one carbon atom introduced into the amorphous Ru80P20 structure, results from individual cells averaged / r2SCAN meta-GGA (remark: not checked against measurements; a learned potential made the glass) / zero-point correction to the activation energy of diffusion -0.01 eV